## CaAu$_5$Si$_2$ (space group Immm), ε_[010] = +1%, uniaxial
r2SCAN meta-GGA results
density of states N(E) averaged over approximately E$_F$ ± 0.2 eV: 0.295 states/eV per atom
strain energy per atom: 0.904 meV atom⁻¹
stress along the uniaxial loading direction (positive for tension): 1.483 GPa